Calculated properties

bare Ru(0001) versus amorphous Si3N4 with 4.3 NH2 and 4.3 NH per nm², initial uptake of tetrakis(dimethylamido)titanium after the inhibitor aniline (100 Pa; a full layer wherever it stays), precursor at 10 Pa | transition-state theory on rev-vdW-DF2//r2SCAN+rVV10 (no better than guessing on published processes) (remark: this method missed its lab check on sticking probabilities; first steps on ideal surfaces, not a film's selectivity; one patch of a glass that a learned potential made; the slab has a lower form; this approach missed its lab check on selectivity; uptake on Ru(0001) may be too high) | lg of the substrate-to-substrate uptake rate ratio, Ru(0001) divided by Si3N4, T = 150 °C -2.2 | lg of the substrate-to-substrate uptake rate ratio, Ru(0001) divided by Si3N4, T = 250 °C -2.3 | lg of the substrate-to-substrate uptake rate ratio, Ru(0001) divided by Si3N4, T = 350 °C -2.4